ωB97M-V//PBE0-D3(BJ) predicts that the gas-phase reaction NiCl2(thf) → NiCl2 + THF (thf: tetrahydrofuran) (remark: this method missed its lab check) has a bond dissociation enthalpy at 298 K of 100.7 kJ/mol, a Gibbs energy of reaction at 298 K and 1 bar of 60 kJ/mol, a Gibbs energy of reaction at 500 K and 1 bar of 31 kJ/mol and a Gibbs energy of reaction at 700 K and 1 bar of 2 kJ/mol.